DFT results

CsMnF4·2H2O in C2/c
functional: r²SCAN+U
mean Bader charge on cesium atoms: 0.94 e
mean Bader charge on manganese atoms: 2.03 e
mean Bader charge on oxygen atoms: -1.29 e
mean Bader charge on hydrogen atoms: 0.65 e
mean Bader charge on fluorine atoms: -0.74 e

K2Mg2Se2S in C2/m
functional: r²SCAN+rVV10
mean Bader charge on potassium atoms: 0.82 e
mean Bader charge on magnesium atoms: 1.65 e
mean Bader charge on selenium atoms: -1.65 e
mean Bader charge on sulfur atoms: -1.63 e

C14H16N14Zn in C2/m
functional: r²SCAN+rVV10
mean Bader charge on zinc atoms: 1.35 e
mean Bader charge on carbon atoms: 0.62 e
mean Bader charge on nitrogen atoms: -0.87 e
mean Bader charge on hydrogen atoms: 0.13 e

IrAuZn2 in Cmmm
functional: DFT-r2SCAN
mean Bader charge on iridium atoms: -0.73 e
mean Bader charge on gold atoms: -0.51 e
mean Bader charge on zinc atoms: 0.62 e

MoFe2Ni in I-4m2
functional: DFT-r2SCAN
mean Bader charge on molybdenum atoms: 0.45 e
mean Bader charge on iron atoms: 0.03 e
mean Bader charge on nickel atoms: -0.50 e

InPS4 in P-1
functional: r²SCAN+rVV10
mean Bader charge on indium atoms: 1.46 e
mean Bader charge on phosphorus atoms: 1.50 e
mean Bader charge on sulfur atoms: -0.74 e

C6H6N2O4S in P2_1
functional: r²SCAN+rVV10
mean Bader charge on carbon atoms: 0.01 e
mean Bader charge on hydrogen atoms: 0.26 e
mean Bader charge on oxygen atoms: -0.94 e
mean Bader charge on nitrogen atoms: -0.53 e
mean Bader charge on sulfur atoms: 3.24 e

CsAgBr2 in P4/nmm
functional: r²SCAN+rVV10
mean Bader charge on cesium atoms: 0.85 e
mean Bader charge on silver atoms: 0.45 e
mean Bader charge on bromine atoms: -0.65 e

VMoRh2 in Cmmm
functional: DFT-r2SCAN
mean Bader charge on vanadium atoms: 1.05 e
mean Bader charge on molybdenum atoms: 0.60 e
mean Bader charge on rhodium atoms: -0.83 e

6H-perovskite Ba3InIr2O9
functional: DFT-r2SCAN
mean Bader charge on barium atoms: 1.61 e
mean Bader charge on indium atoms: 2.05 e
mean Bader charge on iridium atoms: 1.81 e
mean Bader charge on oxygen atoms: -1.17 e

LaCuTe2 in P2_1/c
functional: r²SCAN+rVV10
mean Bader charge on lanthanum atoms: 1.70 e
mean Bader charge on copper atoms: 0.18 e
mean Bader charge on tellurium atoms: -0.94 e

V2MnIr2CuAl2 in P-4m2
functional: DFT-r2SCAN
mean Bader charge on vanadium atoms: 1.12 e
mean Bader charge on manganese atoms: 0.12 e
mean Bader charge on iridium atoms: -2.88 e
mean Bader charge on copper atoms: -0.45 e
mean Bader charge on aluminum atoms: 1.93 e

Sc2MgZr2 in P-3m1
functional: DFT-r2SCAN
mean Bader charge on scandium atoms: 0.82 e
mean Bader charge on magnesium atoms: -0.56 e
mean Bader charge on zirconium atoms: -0.51 e

Pd2CuAu in P4/mmm
functional: DFT-r2SCAN
mean Bader charge on palladium atoms: -0.10 e
mean Bader charge on copper atoms: 0.27 e
mean Bader charge on gold atoms: -0.08 e

Rh2Sb in Fm-3m
functional: DFT-r2SCAN
mean Bader charge on rhodium atoms: -0.35 e
mean Bader charge on antimony atoms: 0.69 e

AlNpF6 in Fm-3m
functional: r²SCAN+U
mean Bader charge on aluminum atoms: 2.65 e
mean Bader charge on neptunium atoms: 2.43 e
mean Bader charge on fluorine atoms: -0.85 e

ZrCo2GaAl4 in I4/mmm
functional: DFT-r2SCAN
mean Bader charge on zirconium atoms: 1.10 e
mean Bader charge on cobalt atoms: -2.71 e
mean Bader charge on gallium atoms: -0.99 e
mean Bader charge on aluminum atoms: 1.32 e

Hg2IrBr8 in C2/m
functional: r²SCAN+rVV10
mean Bader charge on mercury atoms: 0.73 e
mean Bader charge on iridium atoms: 0.82 e
mean Bader charge on bromine atoms: -0.29 e

Tb3CuAl3Ge2 in P-62m
functional: DFT-r2SCAN
mean Bader charge on terbium atoms: 1.42 e
mean Bader charge on copper atoms: -1.66 e
mean Bader charge on aluminum atoms: 0.48 e
mean Bader charge on germanium atoms: -2.02 e

La2Pt2Au3 in C2/m
functional: DFT-r2SCAN
mean Bader charge on lanthanum atoms: 1.66 e
mean Bader charge on platinum atoms: -0.96 e
mean Bader charge on gold atoms: -0.46 e

YTi2Sn in Cmcm
functional: DFT-r2SCAN
mean Bader charge on yttrium atoms: 1.53 e
mean Bader charge on tin atoms: -2.16 e

Zr4InSnN2 in P-6m2
functional: DFT-r2SCAN
mean Bader charge on zirconium atoms: 1.49 e
mean Bader charge on indium atoms: -0.97 e
mean Bader charge on tin atoms: -1.03 e
mean Bader charge on nitrogen atoms: -1.98 e

RbAgPu2S4 in Cmcm
functional: r²SCAN+rVV10
mean Bader charge on rubidium atoms: 0.81 e
mean Bader charge on silver atoms: 0.28 e
mean Bader charge on plutonium atoms: 1.81 e
mean Bader charge on sulfur atoms: -1.18 e

Sr6NiAu2 in R-3
functional: DFT-r2SCAN
mean Bader charge on strontium atoms: 1.01 e
mean Bader charge on nickel atoms: -2.33 e
mean Bader charge on gold atoms: -1.87 e